Calculated properties

cubic Sc$_{3}$Fe$_{2}$ intermetallic (#213); r2SCAN meta-GGA; maximum atomic magnetic moment μ$_{max}$: 2.78 Bohr magnetons; magnetisation μ$_{0M}$: 0.31 T; magnitude of the spin polarisation of the Fermi-level density of states: 19 %; energy of the lowest non-ferromagnetic order relative to the ferromagnetic state: 50 meV per magnetic atom
tetragonal Ir$_{2}$MnSn intermetallic (#119); r2SCAN meta-GGA; maximum atomic magnetic moment μ$_{max}$: 3.78 Bohr magnetons; magnetisation μ$_{0M}$: 0.00 T; magnitude of the spin polarisation of the Fermi-level density of states: 0.00 %; energy of the lowest non-ferromagnetic order relative to the ferromagnetic state: -92 meV per magnetic atom